DFT results

amorphous germanium-antimony-tellurium-selenium (29 at.% Ge, 30 at.% Sb, 22 at.% Te and 19 at.% Se)
functional: r2SCAN with HSE06's shift
remark: a learned potential made the glass; this method failed a lab check: Tauc gap, between like materials
calculated Tauc gap: 0.396 eV